{"formula": "Ga4PAs3", "sg": "P3m1", "case": "P_Ga⁰ (site 7 of 8), 48 atoms per supercell, pure elements as reference", "xc": "BEEF-vdW", "remark": "doubtful: it includes the strain energy of another functional's geometry", "defect formation energy [eV]": 2.48}